Crystal & Space group & Method & Surface energy σ [J/m^2] \\
\hline
Ga₄GeO₄(301) surface & No. 82 & DFT (r2SCAN) & 0.6 \\